Bi1 Cl4 Cu1 (C2/m) by DFT (LDA) => formation energy -0.84 eV/atom
Cu1 Ni1 Ti1 Zn1 (P4mm) by MACE-MPA-0 (machine-learned potential) => formation energy -0.21 eV/atom